Q: What does LAK give for purple plague (AuAl2) (space group Fm-3m, no. 225) (remark: not checked against measurements)?
A: The areal ballistic conductance for transport normal to the (001) plane is 0.735 ×10¹⁵ S/m², the areal ballistic conductance for transport normal to the (110) plane is 0.715 ×10¹⁵ S/m², the areal ballistic conductance for transport normal to the (111) plane is 0.757 ×10¹⁵ S/m² and the orientation-averaged ballistic conductance per unit area is 0.737 ×10¹⁵ S/m².

Q: What does HSE give for ScCuSi (space group P-62m) (r2SCAN structure)?
A: The areal ballistic conductance for transport normal to the (0001) plane is 0.208 ×10¹⁵ S/m², the areal ballistic conductance for transport normal to the (10-10) plane is 0.120 ×10¹⁵ S/m², the areal ballistic conductance for transport normal to the (11-20) plane is 0.116 ×10¹⁵ S/m² and the areal ballistic conductance for transport normal to the (10-11) plane is 0.186 ×10¹⁵ S/m².

Task: estimate the LAK result for BaCu2As2 (space group I4/mmm, no. 139) (r²SCAN geometry).
Answer: areal ballistic conductance for transport normal to the (001) plane 0.355 ×10¹⁵ S/m², areal ballistic conductance for transport normal to the (100) plane 0.542 ×10¹⁵ S/m², areal ballistic conductance for transport normal to the (110) plane 0.524 ×10¹⁵ S/m², areal ballistic conductance for transport normal to the (101) plane 0.525 ×10¹⁵ S/m² and areal ballistic conductance for transport normal to the (111) plane 0.522 ×10¹⁵ S/m²

Task: estimate the RPBE result for o-ScRuSi (remark: not checked against measurements).
Answer: areal ballistic conductance for transport normal to the (111) plane 0.602 ×10¹⁵ S/m² and orientation-averaged ballistic conductance per unit area 0.545 ×10¹⁵ S/m²